compound, symmetry, system, theory, result
ScNi4Zn, "F-43m, cubic", -, SevenNet-l3i5 (machine-learned potential), lowest Γ-point phonon frequency excluding acoustic modes (imaginary reported as negative) 80.01 cm⁻¹
BaAu2SiS3Se, "P1, triclinic", "ordered, space group P1, 40% unlike pairs", PBEsol, E_form -0.82 eV atom⁻¹